DFT-r2SCAN predicts that Sn2CrKO6 in P6_3/mcm has a formation enthalpy of -1.99 eV/atom. DFT-PBE predicts that chalcopyrite ZnGeAs2 in I-42d has a net magnetic moment μ of 0.00 μB/atom.